Simulation summary

compound & symmetry & system & functional & remark & result & measured \\
\hline
ZnLaCsTe3 & #63 & - & r²SCAN+rVV10 & - & density 5.22 g/cc; formation energy with respect to competing phases -3 meV atom⁻¹; crystal binding energy relative to isolated atoms 3.72 eV/atom & density 5.248 g/cm³ (orthorhombic, 153 K, calculated from X-ray cell) \\
Al4Ir3 & #166 & - & DFT (r2SCAN) & - & shear elastic modulus 88 GPa; elastic modulus 230 GPa & - \\
TcV7Ca12O32 & #1 & - & hybrid DFT (HSE06) & - & computed min. direct gap 3.08 eV & - \\
h-W2N3 & - & - & DFT (r2SCAN) & - & E_form -0.19 eV/atom & - \\
TaHfAs & #62 & - & DFT (r2SCAN) & - & density 13.51 g/cc; formation energy with respect to competing phases -24 meV atom⁻¹; crystal binding energy relative to isolated atoms 6.52 eV/atom; N(EF) 0.46 per eV per atom & - \\
GdPt5Sb & R-3 & - & DFT (r2SCAN) & - & E_form -0.73 eV/atom & - \\
Zn5TeSe4 & #119 & - & r²SCAN+rVV10 & - & total magnetic moment per atom 0.00 μB per atom & - \\
TbBr & R-3m & - & r²SCAN+D4 & 4f moments left out & total magnetic moment per atom 0.00 μB per atom & - \\
CaSe2O5(001) slab & #61 & - & DFT (r2SCAN) & - & γ_surf 0.38 J/m2 & - \\
Sn2MoO6 & P42/mnm & - & hybrid DFT (HSE06) & - & computed min. direct gap 1.91 eV; computed Eg^SOC 1.91 eV & - \\
TlBC4N4 & I41/a & (001) surface & DFT (r2SCAN) & - & γ_surf 0.13 J/m2 & - \\
ReTa4As4 & #87 & - & DFT (r2SCAN) & - & bulk modulus B0 146 GPa & - \\